When Ga₂AlN₃ (P3m1) is calculated with PBEsol on HSE06 bands with spin–orbit coupling, the one-third of the trace of the electron mobility tensor at 300 K is 1325 cm² V⁻¹ s⁻¹, the electron mobility (⊥ c, 300 K) is 1323 cm² V⁻¹ s⁻¹, the μ_e,∥c (300 K) is 1328 cm² V⁻¹ s⁻¹, the mean electron mobility in the plane of strain at 300 K is 1323 cm² V⁻¹ s⁻¹, the electron mobility μ_⊥ (perpendicular to the strained plane, T = 300 K) is 1328 cm² V⁻¹ s⁻¹ and the directionally averaged hole mobility at 300 K is 58.61 cm² V⁻¹ s⁻¹.
When ZnTe (F-43m) is calculated with PBEsol on HSE06 bands with spin–orbit coupling, the one-third of the trace of the electron mobility tensor at 300 K is 1425 cm² V⁻¹ s⁻¹, the μ_e along the stress axis at 300 K is 1425 cm² V⁻¹ s⁻¹, the average μ_e perpendicular to the stress direction at T = 300 K is 1425 cm² V⁻¹ s⁻¹, the directionally averaged hole mobility at 300 K is 167.2 cm² V⁻¹ s⁻¹, the μ_p (∥ stress, 300 K) is 167.2 cm² V⁻¹ s⁻¹ and the μ_p (⊥ stress, avg., 300 K) is 167.2 cm² V⁻¹ s⁻¹. Experiment gives it an electron mobility of 340 cm²/(V s) (zincblende, 300 K) and a hole mobility of 0.01 m²/(V s) (300 K, p-type).
When AlSb (F-43m) (+1.5% biaxial strain in the (110) plane) is calculated with PBEsol on HSE06 bands with spin–orbit coupling, the one-third of the trace of the electron mobility tensor at 300 K is 298.8 cm² V⁻¹ s⁻¹, the mean electron mobility in the plane of strain at 300 K is 336.6 cm² V⁻¹ s⁻¹, the electron mobility μ_⊥ (perpendicular to the strained plane, T = 300 K) is 223.3 cm² V⁻¹ s⁻¹, the directionally averaged hole mobility at 300 K is 868.7 cm² V⁻¹ s⁻¹, the mean mobility of holes parallel to the strained plane at 300 K is 488.5 cm² V⁻¹ s⁻¹ and the μ_h (300 K, perpendicular to the strained plane) is 1629 cm² V⁻¹ s⁻¹. In experiments on unstrained AlSb (F-43m), the electron mobility is 200 cm²/(V s) (298 K). In experiments on unstrained AlSb (zincblende, F-43m), the hole mobility is 400 cm²/(V s) (300 K).
We ran PBEsol on HSE06 bands with spin–orbit coupling on wurtzite zinc monoxide (P6₃mc) and found that its one-third of the trace of the electron mobility tensor at 300 K is 300.9 cm² V⁻¹ s⁻¹, its electron mobility (⊥ c, 300 K) is 324.2 cm² V⁻¹ s⁻¹, its μ_e,∥c (300 K) is 254.5 cm² V⁻¹ s⁻¹, its μ_e along the stress axis at 300 K is 254.5 cm² V⁻¹ s⁻¹ and its average μ_e perpendicular to the stress direction at T = 300 K is 324.2 cm² V⁻¹ s⁻¹. Experiment gives it an electron mobility of 190 cm²/(V s) (9e+16 carriers per cm³, 298 K, Hall mobility, n-type, before plasma treatment, van der Pauw), an electron mobility of 150 cm²/(V s) (in the basal plane) and an electron mobility of 167 cm²/(V s) (along c).
We ran PBEsol on HSE06 bands with spin–orbit coupling on BN (boron nitride) (P-6m2) and found that its one-third of the trace of the electron mobility tensor at 300 K is 35.34 cm² V⁻¹ s⁻¹, its electron mobility (⊥ c, 300 K) is 50.90 cm² V⁻¹ s⁻¹, its μ_e,∥c (300 K) is 4.236 cm² V⁻¹ s⁻¹, its mean electron mobility in the plane of strain at 300 K is 50.90 cm² V⁻¹ s⁻¹, its electron mobility μ_⊥ (perpendicular to the strained plane, T = 300 K) is 4.236 cm² V⁻¹ s⁻¹ and its directionally averaged hole mobility at 300 K is 91.80 cm² V⁻¹ s⁻¹. In the lab, BN (cubic, F-43m) shows an electron mobility of 200 cm²/(V s) (300 K) and a hole mobility of 500 cm²/(V s) (300 K, p-type, acceptor concentration 5e18 cm-3). In the lab, BN (zincblende, F-43m) shows an electron mobility of 200 cm²/(V s) (n-type, highest achieved, donor density 6e16 cm-3).
When Na₂Te (disodium telluride) (Fm-3m) (-1% uniaxial strain along [001]) is calculated with PBEsol on HSE06 bands with spin–orbit coupling, the one-third of the trace of the electron mobility tensor at 300 K is 129.8 cm² V⁻¹ s⁻¹, the μ_e along the stress axis at 300 K is 129.4 cm² V⁻¹ s⁻¹ and the average μ_e perpendicular to the stress direction at T = 300 K is 130.0 cm² V⁻¹ s⁻¹.
When Sc₂AlN₃ (I4/mmm) is calculated with PBEsol on HSE06 bands with spin–orbit coupling, the one-third of the trace of the electron mobility tensor at 300 K is 435.0 cm² V⁻¹ s⁻¹, the electron mobility (⊥ c, 300 K) is 614.9 cm² V⁻¹ s⁻¹, the μ_e,∥c (300 K) is 75.23 cm² V⁻¹ s⁻¹, the μ_e along the stress axis at 300 K is 75.23 cm² V⁻¹ s⁻¹, the average μ_e perpendicular to the stress direction at T = 300 K is 614.9 cm² V⁻¹ s⁻¹ and the directionally averaged hole mobility at 300 K is 257.3 cm² V⁻¹ s⁻¹.
When MgZnTe₂ (P-4m2) (-4.5% biaxial strain in the (001) plane) is calculated with PBEsol on HSE06 bands with spin–orbit coupling, the one-third of the trace of the electron mobility tensor at 300 K is 680.6 cm² V⁻¹ s⁻¹, the mean electron mobility in the plane of strain at 300 K is 680.3 cm² V⁻¹ s⁻¹, the electron mobility μ_⊥ (perpendicular to the strained plane, T = 300 K) is 681.1 cm² V⁻¹ s⁻¹, the directionally averaged hole mobility at 300 K is 171.5 cm² V⁻¹ s⁻¹, the mean mobility of holes parallel to the strained plane at 300 K is 205.3 cm² V⁻¹ s⁻¹ and the μ_h (300 K, perpendicular to the strained plane) is 103.9 cm² V⁻¹ s⁻¹.